DFT results

Compound  System  Theory  Remark  Lower limit of log_10[R_uptake(Cu(111))/R_uptake(SiO2)] at 150 °C  Lower limit of log_10[R_uptake(Cu(111))/R_uptake(SiO2)] at 250 °C  Lower limit of log_10[R_uptake(Cu(111))/R_uptake(SiO2)] at 350 °C  Upper estimate of log10 of the uptake rate on Cu(111) relative to SiO2 at 150 °C  Upper estimate of log10 of the uptake rate on Cu(111) relative to SiO2 at 250 °C  Upper estimate of log10 of the uptake rate on Cu(111) relative to SiO2 at 350 °C
clean Cu(111) vs. amorphous SiO2 with 4.1 OH/nm²  initial uptake of bis(cyclopentadienyl)dimethylhafnium with no inhibitor, precursor at 10 Pa  transition-state theory on optB88-vdW//r²SCAN+rVV10 (no better than guessing on published processes)  r2SCAN+rVV10 missed its lab check on sticking probabilities; first steps on ideal surfaces, not a film's selectivity; one patch of a glass that a learned potential made; the limits are for a further step that takes 1 s or no time; the slab has a lower form; this approach missed its lab check on selectivity; uptake on Cu(111) may be too high  -9.4  -8.5  -7.8  -5.5  -5.6  -5.6